Crystal; Case; Functional; Remark; Result
4H-SiC/SiO₂ heterostructure formed on the polar faces; "C atom (bonded to 1 H at 1.08 Å and 3 Si at 1.89 to 2.13 Å; 3.1 Å from the defect's centre; 0.5 Å into the amorphous SiO2 from the interface at the Si face (0001) of 4H-SiC) at interstitial H (charge -1; 0.6 Å into the amorphous SiO2 from the interface at the Si face (0001) of 4H-SiC) in a stack"; HSE06 ΔSCF; "atoms' shifts narrowly missed their lab check; one small model of the interface; atoms move off their sites"; C 1s core-level shift relative to the same atom in the defect-free structure -1.86 eV
bare monoclinic-phase HfO₂ (001) substrate; "C atom (bonded to 3 H and C; one of 3 alike) of intact adsorbed GaEt3, surface coverage 0.95 nm⁻²"; PBEsol ΔSCF on r2SCAN+rVV10 geometries; "not checked against measurements; the surface is metastable, as it has a lower form"; shift in carbon 1s binding energy from that of carbon bonded to 3 H and one C in gaseous triethylgallium (TEG) -0.56 eV
Al₂O₃ film on (0001)-oriented 4H-SiC; "C atom (bonded to 1 F at 1.48 Å and 3 Si at 1.88 to 1.90 Å; bonded to the added F; 1.1 Å into the 4H-SiC from the interface at the C face (000-1) of 4H-SiC) at a C dangling bond (backed by three Si) with added F (charge 0; 0.4 Å into the 4H-SiC from the interface at the C face (000-1) of 4H-SiC) in a stack"; PBEsol ΔSCF on HSE06 geometries; "atoms' shifts narrowly missed their lab check; one small model of the interface; includes a wider rearrangement of the stack"; "ΔBE(C 1s) vs. the interior average of defect-free 4H-SiC 2.27 eV; ΔE_init(C 1s) relative to the mean binding energy inside defect-free 4H-SiC 1.95 eV; core-hole screening component of the carbon 1s XPS shift from the mean peak position inside the 4H-SiC without the defect 0.32 eV"
amorphous InGaZnO4 with 6.9 OH per nm²; C atom (bonded to H, 2 C and Pt) of intact adsorbed Pt(MeCp)Me3, coverage 0.86 per nm²; HSE06 ΔSCF on r2SCAN+rVV10 geometries; "not checked against measurements; one small patch, and a learned potential made the glass; the surface is metastable, as it has a lower form; partly dissociated, with a bond stretched by over 18%; a bond of the surface opens"; core-level C 1s binding-energy shift (relative to C bonded to H, 2 C and Pt in gaseous Pt(MeCp)Me3, 1.42, 1.43 and 2.33 Å from its heavy neighbours) -1.39 eV
pristine molybdenum (110) substrate; C atom (bonded to 2 H, and to 3 Mo of the surface) of intact adsorbed CH2, surface coverage 0.89 nm⁻²; r2SCAN ΔSCF on r2SCAN+rVV10 geometries; not checked against measurements; "work-function-corrected C 1s binding energy shift vs. C with 4 bonded H neighbours in CH₄ vapour (Φ of the adsorbate-free surface added) -2.86 eV; initial-state C 1s binding energy shift (vs. C bound to 4 H in gaseous CH₄, work function of the adsorbate-free surface added) 1.89 eV; final-state (FS) term of the C 1s CLS (ref. C bound to 4 H in CH₄ gas, adsorbate-free surface WF added) -4.75 eV"
pristine β-Si₃N₄(0001); "C atom (in C3H8N; bonded to 3 H and N) of the adsorbed product of the step Hf(NEtMe)4 → Hf(NEtMe)3* + NEtMe*, surface coverage 0.67 nm⁻²"; PBEsol ΔSCF on r2SCAN+rVV10 geometries; "not checked against measurements; the surface is metastable, as it has a lower form; the product may have lower forms"; C 1s binding-energy shift relative to gas-phase Hf(NEtMe)4 (C bonded to 3 H and N), averaged over 4 atoms of this kind -0.35 eV
anatase TiO₂(001) hydroxylated to 4.7 terminal OH groups/nm²; "C atom (in C4H13N2Si; bonded to 3 H and N; 4.1 Å above the adsorbate-free surface's top heavy atom; one of 3 alike) of the adsorbed product of the step O-H* + SiH(NMe2)3 → O-SiH(NMe2)2* + HNMe2, surface coverage 0.78 nm⁻²"; r2SCAN ΔSCF on r2SCAN+rVV10 geometries; "not checked against measurements; the real surface's full reconstruction is left out; the product may have lower forms"; "C 1s XPS chemical shift vs. gas-phase SiH[N(CH3)2]3 (C bonded to 3 H and N) 0.30 eV; C 1s core-level shift in the initial-state approximation, referenced to C bonded to 3 H and N in gaseous HSi(NMe2)3 1.09 eV; ΔBE_FS(C 1s) vs. C bonded to 3 H and N in gas-phase HSi(NMe2)3 -0.79 eV"
clean (100) surface of MgO; "C atom (in a molecule with no bond to the surface; bonded to H, 2 C and Hf; one of 5 alike) of intact adsorbed HfCp(NMe2)3, surface coverage 0.71 nm⁻²"; PBEsol ΔSCF on r2SCAN+rVV10 geometries; not checked against measurements; C 1s binding energy shift relative to C bonded to H, 2 C and Hf in gas-phase HfCp(NMe2)3 -0.03 eV